- Ni2B [I4/mcm], Sc substituting for Ni, 1 in 16: OFR2 (remark: doubtful: it includes the strain energy of another functional's geometry) substitution energy E_sub -0.07 eV
- Ca2AsI(11-20) [No. 166], film thickness 6.5 Å: DFT-r2SCAN CBM depth below vacuum 2.59 eV
- Y5AsSb4(100) [No. 139], film thickness 8.6 Å: SevenNet-0 (machine-learned potential) γ_surf 0.93 J m⁻²
- anti-Ruddlesden–Popper Bi2Ca4O, sulfur substituting for oxygen, 1 out of 5: DFT-HSE06 calculated largest energy gap near the Fermi level 1.475 eV, calculated ε(lowest unoccupied) − ε(highest occupied) 1.475 eV
- MoTi4C4N [No. 166], sulfur substituting for nitrogen, 1 out of 4: r²SCAN+D3(BJ)-ATM near-Fermi-level density of states (DOS, window half-width ≈ 0.4 eV) 0.359 states/eV per atom
- UCoP2 [P4/nmm], (100) surface, 3.6 Å film: DFT (LDA) (remark: doubtful: it includes the strain energy of another functional's geometry) γ_surf 1.81 J m⁻²
- AlZrMg [No. 189], cadmium substituting for aluminum (next to 2 Al, 3 Mg and 6 Zr), 1 out of 9: DFT-HSE06 near-Fermi-level density of states (DOS, window half-width ≈ 0.4 eV) 0.441 states/eV per atom
- NiPt2Fe, thin (100)-oriented layer, film thickness ~9 Å: DFT-PBEsol unit cell dimension a 3.724 angstrom, length of lattice vector b 7.618 angstrom, mean NN distance 2.565 angstrom, geometric thickness (center to center of the outermost atoms) 7.434 angstrom
- delta-Pd2Al3 [P-3m1], Co substituting for Pd, 1 in 18: r²SCAN+rVV10 substitution energy E_sub 1.00 eV
- TiIr4Zn2Ga [P4/mmm], neutral Ga vacancy, 32-atom cell, from the pure elements: MACE-MPA-0 (machine-learned potential) formation energy E_f 2.91 eV
- UNa2F6 [No. 147]: PBEsol0 (remark: doubtful) calculated largest energy gap near the Fermi level 4.287 eV
- Al3Ta4 [No. 191], neutral tantalum-on-aluminum antisite defect, supercell of 28 atoms: DFT-PBEsol near-Fermi-level density of states (DOS, window half-width ≈ 0.4 eV) 0.698 states/eV per atom